First-principles data

Calculations on SnGe5 in Cm (at 1.5 GPa) with r2SCAN yield a distance from germanium to the furthest atom in its first coordination sphere of 2.611 Å.

Calculations on MnV2S2Se2 in C2/m (spins parallel) with PBEsol yield a density of states within about 0.4 eV of the Fermi energy of 0.838 states/eV per atom, a spin polarisation near the Fermi level of -15.16 % and a maximum local spin moment of 2.051 Bohr magnetons.

With PBEsol, we obtain for BeAs2 in C2/c (at 4 GPa) (remark: doubtful: the gap is so narrow that the bands may be inverted) a harmonic mean of the directional hole effective masses of 0.152 m0.

Calculations on Fe6BGe2 in P-62m with r2SCAN yield a bulk modulus of 179 GPa.

With r2SCAN, we obtain for SrTi3O7 in P2_1/m, #11 a calculated smallest valence-to-conduction band gap at the same k-point of 3.187 eV.

Calculations on In4GaP4Bi in R3m, #160 (under biaxial strain of -3% in the (0001) plane, other dimensions fixed) with r2SCAN yield a density of states within about 0.2 eV of the Fermi energy of 0.149 states/eV per atom, a strain energy of 22.95 meV/atom and a mean in-plane stress σ_∥ (positive = tensile) of -4.760 GPa.

With r2SCAN, we obtain for MgPbZn2Se2S2 in Cm, #8 (remark: without LO-TO splitting) a highest Γ-point phonon frequency of 322 cm^-1.

Calculations on Pb5ZnS3Te3 in P3m1, #156 (keeping the Pb5CdS3Te3 lattice) with PBEsol yield a calculated band gap of 0.4 eV.

With LDA+SOC, we obtain for Cu7Ag in Fm-3m a density of states within about 0.2 eV of the Fermi energy of 0.310 states/eV per atom, a G_H of 61.81 GPa, a VRH Young's modulus of 166.3 GPa, an elastic stiffness c11 of 222.5 GPa, an elastic stiffness c12 of 157.6 GPa and an elastic stiffness c44 of 94.99 GPa.

Calculations on ε-molybdenum trioxide with vdW-DF-C09 (remark: doubtful) yield an electron band mass of 0.93 m0.

With BEEF-vdW, we obtain for Ga2TeSe in P3m1 a bulk modulus of 15 GPa.

With PBEsol, we obtain for Sr2BiSbO6 in R-3, #148 a ΔE_f of -2.2 eV per atom.

Calculations on Hg4S2SeTe in P-4m2 with PBEsol yield a lowest optical phonon frequency at Γ (imaginary shown as negative) of 16.54 cm^-1.

Calculations on Rh8Ge in I4/mmm, #139 with PET-MAD-S 1.6 (machine-learned potential) yield an elastic stiffness c44 of 133.6 GPa, a ν (Hill average) of 0.314, a polycrystalline longitudinal elastic wave velocity v_l of 5.456 km s⁻¹, an isotropic aggregate V_S of 2.844 km s⁻¹ and a Debye temperature from elastic constants of 395.3 K.

Calculations on antimony pentachloride in P2_1/c, #14 with LDA yield a calculated band gap of 1.4 eV.

Calculations on Zr2Co2Li in Immm (-3% uniaxial strain along [010]) with optB86b-vdW yield a strain energy of 6.353 meV/atom and a σ_uniaxial (tensile > 0) of -4.219 GPa.